ωB97X-D3(BJ) run on gaseous POBr3⁻, doublet, anion of: tribromooxophosphorus finished: Hirshfeld partial charge on phosphorus = 0.26 e, Hirshfeld partial charge on oxygen = -0.40 e, lowest Br Hirshfeld atomic charge = -0.31 e, most positive stockholder (Hirshfeld) charge of any Br atom = -0.25 e, integrated spin density on the P atom (Hirshfeld partitioning) = 0.25, integrated spin density on the O atom (Hirshfeld partitioning) = 0.00
ωB97X-D3(BJ) run on gaseous P(SH)3⁻, doublet, in loosely held pieces, anion of: tris(sulfanyl)phosphine finished: Hirshfeld partial charge on phosphorus = -0.18 e, integrated spin density on the P atom (Hirshfeld partitioning) = 0.62
ωB97X-D3(BJ) run on gaseous PFCl, name: chlorofluorophosphorus finished: Hirshfeld partial charge on phosphorus = 0.22 e, Hirshfeld partial charge on fluorine = -0.14 e, Hirshfeld partial charge on chlorine = -0.08 e, integrated spin density on the P atom (Hirshfeld partitioning) = 0.79, integrated spin density on the F atom (Hirshfeld partitioning) = 0.09, integrated spin density on the Cl atom (Hirshfeld partitioning) = 0.12
ωB97X-D3(BJ) run on gaseous P(OMe)2⁺, singlet, cation of: dimethoxophosphorus finished: Hirshfeld partial charge on phosphorus = 0.65 e, minimum Hirshfeld charge of any OMe ligand = 0.17 e, highest net Hirshfeld charge of any OCH3 ligand = 0.18 e
ωB97X-D3(BJ) run on gaseous POF3, name: phosphoryl fluoride finished: Hirshfeld partial charge on phosphorus = 0.61 e, Hirshfeld partial charge on oxygen = -0.36 e, net charge on each F atom from Hirshfeld population analysis = -0.08 e
ωB97X-D3(BJ) run on gaseous PHMe⁺, singlet, cation of: hydrido(methyl)phosphorus finished: Hirshfeld partial charge on phosphorus = 0.65 e, Hirshfeld charge of the lone H atom attached to the central P atom = 0.07 e, Hirshfeld charge on the CH₃ ligand = 0.28 e
ωB97X-D3(BJ) run on gaseous PI3, name: phosphorus triiodide finished: Hirshfeld partial charge on phosphorus = 0.09 e, net charge on each I atom from Hirshfeld population analysis = -0.03 e
ωB97X-D3(BJ) run on gaseous PO2F, name: fluorodioxophosphorus finished: Hirshfeld partial charge on phosphorus = 0.69 e, net charge on each O atom from Hirshfeld population analysis = -0.31 e, Hirshfeld partial charge on fluorine = -0.07 e
ωB97X-D3(BJ) run on gaseous PH2(SH), name: (sulfanyl)phosphine finished: Hirshfeld partial charge on phosphorus = 0.05 e, stockholder (Hirshfeld) charge on each H atom attached solely to the central P = 0.00 e, net charge on the sulfhydryl group from Hirshfeld population analysis = -0.05 e
ωB97X-D3(BJ) run on gaseous PS2⁺, singlet, rearranged, cation of: phosphorus disulfide finished: Hirshfeld partial charge on phosphorus = 0.54 e, net charge on each S atom from Hirshfeld population analysis = 0.23 e